First-principles data

Formula, Case, Theory, Remark, Result
CoH(PF3)3 adsorbed on the (100) face of CoSi terminated by both cobalt and silicon and already bearing 15.4 silicon adatoms per square nanometer, cell cross-section 1.56 nm^2, rev-vdW-DF2, the layer is metastable, nearest-neighbour Co_ads–Si_surf distance 2.36 angstrom; longest cobalt-phosphorus bond length in the adsorbate 2.10 angstrom; F-P bond length of the adsorbed species 1.58 angstrom; Co-H bond length of the adsorbed species 1.55 angstrom
CoH(PF3)3 on Si-terminated CoSi2(111), -, rev-vdW-DF2, -, nearest-neighbour Co_ads–Si_surf distance 2.58 angstrom; nearest-neighbour distance from adsorbate Co to surface Co 2.64 angstrom; nearest-neighbour H_ads–Co_surf distance 1.70 angstrom; Co-P bond length of the adsorbed species 2.10 angstrom; longest fluorine-phosphorus bond length in the adsorbate 1.59 angstrom; Co-H bond length of the adsorbed species 1.65 angstrom